First-principles data

Crystal; Case; Method; Remark; ETS(covered) − ETS(clean), both relative to the gas phase [eV]
reaction Sc(acac)3* → Sc(CH3C(O)CHC(CH2)O)(acac)2* + H* on Al/Sc-terminated Al3Sc(111) precovered with 10.3 Sc per nm²; 2.03 nm² cell, acac: acetylacetonate; r2SCAN+rVV10//rev-vdW-DF2; "the same calculation in rev-vdW-DF2 missed its lab check on clean surfaces' barriers; the surface itself rearranges; it binds differently on the clean surface"; -9.12
surface Co(CH₂CHCH₂)(CO)₃ splitting into Co(CO)₃ and CH₂CHCH₂, all adsorbed, on Co/Si-terminated CoSi(100) precovered with 5.1 I per nm²; in-plane cell area 1.56 nm²; rev-vdW-DF2; "this method missed its lab check on clean surfaces' barriers; it binds differently on the clean surface"; 1.14